compound & system & functional & remark & lowest single-hop barrier (charge +1, the proton moves to another O) [eV] \\
\hline
interstitial H in amorphous InGaZnO4 of low density (4.75 g/cm³) & mean over 4 sites with 2 In around the hydroxyl's O & DFT-HSE06 & a learned potential made the glass; not checked against measurements & 0.86 \\